{"formula": "MgIn2SnAs4", "sg": "I-42m, #121", "xc": "HSE06", "calculated largest spacing between adjacent energy levels near the Fermi level [eV]": 0.851, "calculated gap between the highest occupied and lowest unoccupied levels [eV]": 0.851}
{"formula": "GaBPSb", "sg": "Cm, #8", "case": "neutral vacancy on the B sublattice (site 3 of 3), cell size N_atoms = 24", "xc": "r²SCAN", "N(E) within ~0.4 eV of EF [states/eV per atom]": 0.144}
{"formula": "Mn2AgAuCu2Al2", "sg": "P-4m2, #115", "xc": "PBEsol+DMFT", "calculated bandgap [eV]": 0.0}
{"formula": "cobalt phosphoselenide", "sg": "Pca21, #29", "case": "(1 0 0) surface, thickness t = 11.0 Å", "xc": "HSE06", "electron affinity (EA) [eV]": 4.6}
{"formula": "alpha-cristobalite silica", "case": "(0 0 1) surface, thickness t = 8.8 Å", "measured": "SiO2 (amorphous): ionisation energy 9.4 eV", "xc": "r2SCAN+rVV10", "ionization potential (IP) [eV]": 8.4}
{"formula": "Ba5Ca", "sg": "Amm2, #38", "case": "neutral Ba-on-Ca antisite, Ca-rich case, periodic cell with 36 atoms", "xc": "PET-OMat-S (machine-learned potential)", "formation energy E_f [eV]": -0.1}
{"formula": "Cu4CaCdSi2Te8", "sg": "Amm2, #38", "xc": "HSE06", "mean separation ⟨d⟩ between cadmium and its 4 closest neighbors [Å]": 2.894}
{"formula": "TaPd", "sg": "P4/nmm", "case": "Be substituting for Pd, 1 in 16", "xc": "r²SCAN", "substitution energy [eV]": 1.2}
{"formula": "Ta6WC7", "sg": "C2/m", "xc": "HSE06", "N(E) within ~0.4 eV of EF [states/eV per atom]": 0.289}
{"formula": "TaWNi12Ga2", "sg": "I4/mmm, #139", "xc": "r²SCAN", "E_form [eV atom⁻¹]": -0.3}
{"formula": "TaMo3ReS10", "sg": "Cm", "xc": "r2SCAN+D3(BJ)", "mean interlayer d-spacing [Å]": 6.152}
{"formula": "TaWAu", "sg": "P4/nmm", "case": "(100) surface, 6.6 Å film", "xc": "r²SCAN", "work function [eV]": 4.2}
{"formula": "Pd3PtSi8", "sg": "C2/m, #12", "xc": "HISS", "mean atomic volume [Å^3/atom]": 16}
{"formula": "Ni5PdGe3", "sg": "Amm2, #38", "xc": "MACE-MPA-0 (machine-learned potential)", "mean atomic volume [Å^3/atom]": 13}
{"formula": "In2Sn5", "sg": "Immm", "case": "(100) surface, 8.4 Å film", "xc": "PBEsol", "work function [eV]": 4.1}
{"formula": "Zr3Ta4C7", "sg": "C2/m, #12", "xc": "PBEsol", "N(E) within ~0.4 eV of EF [states/eV per atom]": 0.271}
{"formula": "Bi8Se5S", "sg": "C2/m, #12", "xc": "PET-OMAD-S (machine-learned potential)", "remark": "doubtful: it includes the strain energy of another functional's geometry", "E_form [eV atom⁻¹]": -0.3}
{"formula": "Ru4CoAl5", "sg": "P4/mmm, #123", "case": "(1 1 0) surface, thickness t = 8.3 Å", "xc": "PBEsol", "N(E) within ~0.2 eV of EF [states/eV per atom]": 0.994}
{"formula": "Ca2Ag2Al3Ga3", "sg": "C2", "xc": "LDA", "N(E) within ~0.4 eV of EF [states/eV per atom]": 0.333}
{"formula": "TbCu4In", "sg": "F-43m", "case": "Ag substituting for Cu, 1 in 16", "xc": "PBEsol", "substitution energy [eV]": 0.2}
{"formula": "Sr2RuH6", "sg": "Fm-3m", "case": "(111) surface, 13.0 Å film", "xc": "HSE06", "calculated smallest valence-to-conduction band gap at the same k-point [eV]": 3.391}
{"formula": "TiNi2Te3", "sg": "P21/m, #11", "xc": "LDA", "N(E) within ~0.4 eV of EF [states/eV per atom]": 0.813}
{"formula": "HfNbTi3C5", "sg": "I4mm, #107", "case": "neutral vacancy on the Ti sublattice (site 2 of 3), cell size N_atoms = 50", "xc": "r²SCAN", "N(E) within ~0.4 eV of EF [states/eV per atom]": 0.229}
{"formula": "In4P3As", "sg": "Pm, #6", "case": "Si at the In position (site 1 of 8), 1 out of 16", "xc": "MVS", "remark": "doubtful", "total spin magnetic moment of the cell [μB]": 0.407, "largest on-site spin moment [μB]": 0.050}
{"formula": "CsAuTe2Se", "sg": "C2/c", "case": "neutral Cs vacancy, 40-atom cell, from the pure elements", "xc": "r2SCAN+rVV10", "formation energy E_f [eV]": 3.5}
{"formula": "NbRhAl2", "case": "(110) thin film, film thickness ~8 Å, plane indexed on the ordered lattice, Cu replacing the outermost Al atoms", "xc": "r²SCAN", "N(E) within ~0.2 eV of EF [states/eV per atom]": 0.815}
{"formula": "gallium(III) selenide", "sg": "C2/m, #12", "case": "free-standing 2D crystal, 2-layer stack", "xc": "r²SCAN", "ionization potential (IP) [eV]": 5.5}
{"formula": "AuInTe2", "sg": "Pbcn, #60", "case": "neutral vacancy on the Te sublattice, 32-atom cell, μi = μi(pure element)", "xc": "r2SCAN+D3(BJ)-ATM", "formation energy E_f [eV]": 1.6}
{"formula": "NiPdCu4Zn6", "sg": "I4/mmm, #139", "xc": "LDA", "mean atomic volume [Å^3/atom]": 12}
{"formula": "Rh2PdZn9", "sg": "P4/mmm, #123", "case": "neutral vacancy on the Zn sublattice (site 4 of 4), 48-atom cell, μi = μi(pure element)", "xc": "r²SCAN", "formation energy E_f [eV]": 0.9}
{"formula": "Hf4S7Se", "case": "neutral vacancy on the S sublattice (site 2 of 7) in a sheet, cell size N_atoms = 36", "xc": "PBEsol", "remark": "doubtful", "total spin magnetic moment of the cell [μB]": 0.386, "largest on-site spin moment [μB]": 0.037}
{"formula": "Co2Ni3Si10", "sg": "I4/mmm, #139", "case": "Ge at the Si position (site 1 of 3), 2.5% Ge substitution", "xc": "r²SCAN", "unit cell dimension a [Å]": 3.775, "lattice constant c [Å]": 26.79, "average nearest-neighbor distance at the 10-coordinate dopant site [Å]": 2.557, "ΔV_atom/V_atom [%]": 0.367}